At the r2SCAN+rVV10 level, Zr3N2 [Fddd, orthorhombic] shows a density ρ of 6.90 g/cm3, a ΔE vs. competing phases of 9 meV per atom, an energy of cohesion of 7.17 eV per atom and a DOS(E_F) of 0.36 per eV per atom.

According to r2SCAN+rVV10, Zr3HfS6 [C2/m, monoclinic] has a B_0 of 90 GPa.

According to the study of a defect (r2SCAN+rVV10, along one configuration coordinate), the Ga_Sn defect in 4H-SnS2 [P63mc, hexagonal] has a defect Huang-Rhys factor S of 20.1 and a RT width of the acceptor PL band of 0.41 eV.

According to DFT-PBEsol, CoSc4Ge8 [Pmm2, orthorhombic] has a shear modulus of elasticity of 57 GPa and an E-modulus of 143 GPa.

At the DFT-r2SCAN level, the GeSi7O16 (0001) surface [P3121, trigonal] (remark: perhaps lowered by a distortion) shows an E_surf of 2.40 J/m2.

According to DFT-r2SCAN, La6Ir3Ag [P21/m] has a density ρ of 8.31 g/cm3, a ΔE vs. competing phases of 8 meV per atom, an energy of cohesion of 5.44 eV per atom and a DOS(E_F) of 0.65 per eV per atom.

According to DFT-r2SCAN, the Bi8Pd8HfY7 (310) surface [F-43m, cubic] has an E_surf of 1.11 J/m2.

At the r2SCAN+rVV10 level, Th3BSe2 [C2/m, monoclinic] shows a B_0 of 100 GPa.

According to DFT-r2SCAN, the O_i defect in Zr2Y2N3 [C2/m, monoclinic] has an O binding energy (one added atom) of 5.44 eV, a V(host + one O atom) − V(host) of -4.7 Å3 and a ΔM_tot of the cell on adding one O atom of 0.00 μB.

According to DFT-r2SCAN, BeZn3S4 [I-42m, tetragonal] has a volume of 18.2 A^3/atom.

According to DFT-r2SCAN, NaV3O7 [Pmmn] (remark: the magnetic order is undecided) has a highest magnetic moment on any atom of 0.61 μB, a μ_0M of 0.17 T and an energy by which FM order is favored over the best competing order of -1 meV per magnetic atom.

According to DFT-r2SCAN, B19 IrW [Pmma, orthorhombic] has a fully quasi-harmonic mean linear thermal expansivity at T = 300 K computed with r2SCAN of 6.0 ppm/°C and a proportion of the positive part of the thermal expansion coefficient α at 300 K cancelled by phonons with Grüneisen parameter γ < 0, from the r2SCAN functional of 0.00 %.